r²SCAN gives NaCuF<sub>2</sub> [R-3m] a quadrupole coupling size (Cu) of 28.1 MHz, a highest NQR line (Cu) of 14.0 MHz, a field gradient Vzz (F) of 9.49 ×10²¹ V/m² and a field gradient's asymmetry (F) of 0.00.

r²SCAN+U predicts that Ba2CuMnAl2F14 [C2/c] has a quadrupole coupling size (Cu) of 111 MHz, a highest NQR line (Cu) of 58.9 MHz, a field gradient Vzz (Mn) of 3.98 ×10²¹ V/m², a field gradient's asymmetry (Mn) of 0.98, a quadrupole coupling size (Mn) of 31.8 MHz and a highest NQR line (Mn) of 8.43 MHz.

r²SCAN gives Au4InAl [C2/m] a quadrupole coupling size (Al) of 7.36 MHz and a highest NQR line (Al) of 2.20 MHz.

r²SCAN predicts that TiMoN [P4/nmm] has a quadrupole coupling size (N) of 0.087 MHz and a highest NQR line (N) of 0.065 MHz.

r²SCAN+U gives Mg<sub>14</sub>ZnCoO<sub>16</sub> [P4/mmm] a quadrupole coupling size (Co) of 109 MHz and a highest NQR line (Co) of 23.4 MHz.

r²SCAN predicts that Sr<sub>2</sub>Zn<sub>4</sub>GaSn<sub>3</sub> [P-4m2] has a quadrupole coupling size (Ga) of 35.0 MHz and a highest NQR line (Ga) of 17.5 MHz.

r²SCAN gives Zr<sub>8</sub>C<sub>4</sub>ON<sub>3</sub> [R-3m] a quadrupole coupling size (N) of 0.279 MHz and a highest NQR line (N) of 0.257 MHz.

r²SCAN+rVV10 predicts that Rb<sub>2</sub>BaMgBr<sub>6</sub> [P2<sub>1</sub>/c] has a quadrupole coupling size (Ba) of 7.05 MHz, a highest NQR line (Ba) of 3.53 MHz, a field gradient Vzz (Mg) of 0.20 ×10²¹ V/m², a field gradient's asymmetry (Mg) of 0.48, a quadrupole coupling size (Mg) of 0.965 MHz and a highest NQR line (Mg) of 0.278 MHz.

r²SCAN+rVV10 predicts that Sr<sub>2</sub>InSbSe<sub>5</sub> [Cmc2<sub>1</sub>] has a quadrupole coupling size (Sb) of 149 MHz and a highest NQR line (Sb) of 44.8 MHz.

r²SCAN predicts that Hf<sub>2</sub>TaBi [P4/mmm] has a quadrupole coupling size (Ta) of 2446 MHz, a highest NQR line (Ta) of 524 MHz, a field gradient Vzz (Bi) of 23.3 ×10²¹ V/m², a field gradient's asymmetry (Bi) of 0.00, a quadrupole coupling size (Bi) of 238 MHz and a highest NQR line (Bi) of 39.7 MHz.

r²SCAN gives SrEuTl2 [P4/mmm] a quadrupole coupling size (Eu) of 52.6 MHz, a highest NQR line (Eu) of 15.7 MHz, a field gradient Vzz (Tl) of -0.75 ×10²¹ V/m² and a field gradient's asymmetry (Tl) of 0.64.

r²SCAN predicts that LiCd4Ge5O14(OH) [P-1] has a quadrupole coupling size (H) of 0.109 MHz and a highest NQR line (H) of 0.088 MHz.

r²SCAN predicts that BaAuAl<sub>2</sub>Sn [I4mm] has a quadrupole coupling size (Al) of 8.39 MHz and a highest NQR line (Al) of 2.51 MHz.

r²SCAN gives BaSrCa<sub>5</sub> [C2/c] a quadrupole coupling size (Sr) of 6.28 MHz and a highest NQR line (Sr) of 1.03 MHz.

r²SCAN predicts that ordered Hf<sub>0.5</sub>Zr<sub>0.5</sub>Co [P4/mmm] has a quadrupole coupling size (Zr) of 2.16 MHz, a highest NQR line (Zr) of 0.647 MHz and a field gradient Vzz (Co) of 0.03 ×10²¹ V/m².

r²SCAN predicts that ScMoB<sub>4</sub> [P6/mmm] has a quadrupole coupling size (Mo) of 1.11 MHz, a highest NQR line (Mo) of 0.334 MHz, a field gradient Vzz (B) of 0.25 ×10²¹ V/m², a field gradient's asymmetry (B) of 0.00, a quadrupole coupling size (B) of 0.247 MHz and a highest NQR line (B) of 0.123 MHz.

r²SCAN gives SrPtO<sub>3</sub> [P6<sub>3</sub>mc] a quadrupole coupling size (O) of 7.88 MHz and a highest NQR line (O) of 2.31 MHz.

r²SCAN predicts that LaBi<sub>2</sub>TaO<sub>7</sub> [Imma] has a quadrupole coupling size (Ta) of 1116 MHz and a highest NQR line (Ta) of 239 MHz.

r²SCAN gives BaSrBiInO<sub>6</sub> [F-43m] a quadrupole coupling size (O) of 6.86 MHz and a highest NQR line (O) of 2.05 MHz.

r²SCAN predicts that La2Cu3Zn4Al [P-4m2] has a quadrupole coupling size (Al) of 6.12 MHz and a highest NQR line (Al) of 1.84 MHz.

r²SCAN predicts that La<sub>2</sub>Rh<sub>4</sub>ZnP<sub>3</sub> [P-4m2] has a quadrupole coupling size (Zn) of 3.99 MHz and a highest NQR line (Zn) of 1.20 MHz.

r²SCAN gives Sr2Al [I4/mmm] a quadrupole coupling size (Al) of 2.39 MHz and a highest NQR line (Al) of 0.717 MHz.

r²SCAN+rVV10 predicts that ordered RuI<sub>2.5</sub>Br<sub>0.5</sub> [Amm2] has a quadrupole coupling size (Br) of 323 MHz and a highest NQR line (Br) of 162 MHz.

r²SCAN gives Pd<sub>2</sub>TiIn [P6<sub>3</sub>/mmc] a quadrupole coupling size (Ti) of 55.3 MHz, a highest NQR line (Ti) of 11.9 MHz, a field gradient Vzz (In) of -9.70 ×10²¹ V/m², a field gradient's asymmetry (In) of 0.00, a quadrupole coupling size (In) of 181 MHz and a highest NQR line (In) of 30.2 MHz.

r²SCAN gives NaNiPS<sub>4</sub> [I4/mcm] a quadrupole coupling size (Ni) of 74.6 MHz, a highest NQR line (Ni) of 37.3 MHz, a field gradient Vzz (P) of -0.96 ×10²¹ V/m², a field gradient's asymmetry (P) of 0.00, a field gradient Vzz (S) of 15.6 ×10²¹ V/m² and a field gradient's asymmetry (S) of 0.70.

r²SCAN gives MnNi<sub>4</sub>Ga [C2/m] a quadrupole coupling size (Ga) of 3.82 MHz and a highest NQR line (Ga) of 1.91 MHz.

r²SCAN gives CaCuBN [P4/nmm] a quadrupole coupling size (Cu) of 5.14 MHz, a highest NQR line (Cu) of 2.57 MHz, a field gradient Vzz (B) of -2.52 ×10²¹ V/m², a field gradient's asymmetry (B) of 0.00, a quadrupole coupling size (B) of 2.47 MHz and a highest NQR line (B) of 1.24 MHz.

r²SCAN predicts that ScHfFeRh [P4mm] has a quadrupole coupling size (Hf) of 35.7 MHz, a highest NQR line (Hf) of 7.09 MHz, a field gradient Vzz (Fe) of 1.20 ×10²¹ V/m², a field gradient's asymmetry (Fe) of 0.10, a field gradient Vzz (Rh) of -1.61 ×10²¹ V/m² and a field gradient's asymmetry (Rh) of 0.88.

r²SCAN gives Ti4CoSn [P4/mcc] a quadrupole coupling size (Co) of 18.3 MHz, a highest NQR line (Co) of 3.92 MHz, a field gradient Vzz (Sn) of 14.1 ×10²¹ V/m² and a field gradient's asymmetry (Sn) of 0.00.

r²SCAN predicts that Cs2ZrO3 [Cmcm] has a quadrupole coupling size (Zr) of 26.4 MHz and a highest NQR line (Zr) of 6.98 MHz.

r²SCAN+rVV10 predicts that CrSb2S6 [C2/m] has a quadrupole coupling size (Sb) of 37.7 MHz and a highest NQR line (Sb) of 10.3 MHz.

r²SCAN predicts that CaLaRh2Ga4 [Amm2] has a quadrupole coupling size (La) of 30.3 MHz and a highest NQR line (La) of 6.38 MHz.